DFT results

Task: estimate the ωB97M-V/C-PCM//B3LYP-D4 result for the oxidative attack of aqueous HO2⁻ on the Ge–Sn bond of the GeF3–SnH3 cluster model of GeSn (3 further explicit waters, etchant at 1 mol/L, a second alternative to the lowest path found, multistep oxidation) (remark: this method missed its lab check; rough, as a constrained structure stands in for a saddle; probably too high, as this functional overestimates saddles with a long O-O bond).
Answer: Gibbs energy barrier at 25 °C (largest rise from the reactants or any minimum reached first) 96.8 kJ/mol

Task: estimate the r²SCAN+rVV10 result for a 2-atom Sn cluster on α-cristobalite SiO2(101) with 2.4 OSiMe3 and 2.4 OH per nm² (unreacted with the surface) (remark: this method missed its lab check; may include a change of the surface itself; an atom lies within the surface).
Answer: energy of the heaped or upright form less the flat-lying form -0.26 eV

Task: estimate the hybrid DFT (HSE06) result for the point defect Hg(Ge) in tetragonal GeO2 (charge -1, spin 1/2, about D2h symmetry, nucleus: Ge with 6 O at 1.85 to 1.90 Å, 3.45 Å from the atom with the most spin, mean of 4 alike) (remark: the isotropic part lacks core polarization).
Answer: principal ⁷³Ge hyperfine value (smallest in size) 1.66 MHz, principal ⁷³Ge hyperfine value (middle in size) 2.06 MHz and principal ⁷³Ge hyperfine value (largest in size) 2.14 MHz

Task: estimate the r²SCAN ΔSCF on r²SCAN+rVV10 geometries result for a C atom (in C6H17N2Si; bonded to 2 H and Si, and to Si of the surface) of reacted SiMe2(NMe2)2 (split into C6H17N2Si (on N and Si) and H (on N)) on bare β-Si3N4 (0001) surface (at a coverage of 0.67/nm²) (remark: its lab check passed, but had no case like this; the surface is metastable, as it has a lower form; other products may be lower).
Answer: core-level C 1s binding energy (from the vacuum level of the adsorbate-free surface, calibrated to one measured line) 289.27 eV

Task: estimate the r²SCAN with half a core hole result for an O atom (neighbours Zn at 1.94 Å (which has 4 O), Zn at 1.97 Å (5 O), Zn at 1.99 Å (4 O), Zn at 2.06 Å (4 O)) in non-crystalline Ga-Zn oxide of metal composition Ga:Zn = 1:5 (non-defective cell, melt-quench realization 6, spectrum broadened by 1 eV, photon energies calibrated using the experimental ZnO peak) (remark: not checked against measurements; a learned potential made the glass).
Answer: peak cross-section of the O K-edge absorption (1st of 4 peaks) 1.30 Mb, peak cross-section of the O K-edge absorption (2nd of 4 peaks) 1.09 Mb, peak cross-section of the O K-edge absorption (3rd of 4 peaks) 0.68 Mb and peak cross-section of the O K-edge absorption (4th of 4 peaks) 0.48 Mb

Task: estimate the r²SCAN+rVV10 on rescaled r²SCAN geometries result for Br bound to the Si vacancy in CoSi (cobalt silicide) (space group P213) (Br coordinated by 7 Co and 6 Si) (remark: not checked against measurements; the small cell strains the interstitial, raising its energy).
Answer: binding energy of interstitial Br to the vacancy (positive if they attract, without zero-point energy) 8.44 eV and binding energy of interstitial Br to the vacancy (positive if they attract, with zero-point energy from r2SCAN) 8.45 eV

Q: What does r²SCAN-D4//ωB97X-D3(BJ) give for the product complex of the gas-phase ligand exchange Ti(CH3)CpCl2 + Al(CH3)3 → Ti(CH3)2CpCl + Al(CH3)2Cl (singlet) (remark: not checked against measurements)?
A: The enthalpy at 298 K relative to the separated reactants is -54.2 kJ/mol.

Task: estimate the r²SCAN with a full core hole result for an O atom (neighbours In at 2.03 Å (which has 5 O), In at 2.08 Å (3 O), In at 2.09 Å (5 O); 2.55 Å from the defect) at an O vacancy (charge 0; the missing O was bonded to 3 In; nearest metals In at 1.5 Å, In at 2.2 Å, In at 2.6 Å, In at 3.5 Å and Zn at 3.5 Å) in amorphous phase of In-Ga-Zn-O with 5:1:6 cation stoichiometry (remark: such values missed their lab check; a learned potential made the glass; includes a lasting rearrangement of the glass).
Answer: shift of the onset of the O K-edge absorption (relative to the same atom without the defect) -0.43 eV and shift of the centroid of the O K-edge absorption (relative to the same atom without the defect) 0.20 eV

Q: What does r²SCAN+rVV10 give for the etch step *GaCl2 + HCl(g) → *GaCl2-Cl + H (on 1 As), where Cl is shared with Ga (HCl splitting its H-Cl bond; once the site has reacted with 2 HCl) on bare GaAs(110) (1.35 nm² cell) (remark: its k-points omit Γ, so the gap may be too wide)?
A: The highest occupied level of the slab (before the step, relative to vacuum) is -5.83 eV and the lowest unoccupied level of the slab (before the step, relative to vacuum) is -4.17 eV.

Task: estimate the RPBE//r²SCAN+rVV10 result for the etch step (*Si)GeCl3 + Cl2(g) → *SiCl + GeCl4(g) (Cl2 breaking the last Ge-Si back bond; once the site has reacted with 2 Cl2) on Si0.5Ge0.5(100)-2×1 with one Cl saturating the dangling bond of each dimer atom (at the Ge that starts bonded to Cl at 2.18, Cl at 2.18, Cl at 2.19, Cl at 2.77 and Si at 2.53 Å, whose 2.53 Å bond breaks, 1.22 nm² cell) (remark: not checked against measurements; includes the strain of a crowded layer; may include the relief of strain in an etched pit; one random arrangement of the alloy).
Answer: reaction energy (from the separated reactants to the separated products) -4.81 eV

Q: What does rev-vdW-DF2//r²SCAN+rVV10 give for the ligand transfer F* + SiF2Cl2 → Cl* + SiF3Cl, which hands Cl to a top Hf atom (originally bonded to 5 F and 3 O) on fluorinated (-111) facet of m-HfO2 carrying 18.3 F per square nanometre (surface area of 1.31 nm² per cell) (remark: not checked against measurements; other bonds change too; the product has a lower form; the starting site has a lower form; the surface is metastable, as it has a lower form)?
A: The reaction energy (from the separated reactants to the separated products) is 0.75 eV and the desorption energy of the gaseous product is 0.60 eV.

Task: estimate the DFT-PBEsol result for the band of the antisymmetric C-H stretch of CH3 bonded to two Zn (the higher in wavenumber of 2 such; one mode per cell) at the reacting site after the step AlMe2* → AlMe* + Me* (earlier: AlMe3 monomer dissociates at its bond to Me) on bare a-InGaZnO4 (amorphous InGaZnO4) surface (in-plane cell area of 1.2 nm²) (remark: such values missed their lab check in r2SCAN+rVV10; one small patch, and a learned potential made the glass; the product may have lower forms).
Answer: harmonic wavenumber 3042 cm-1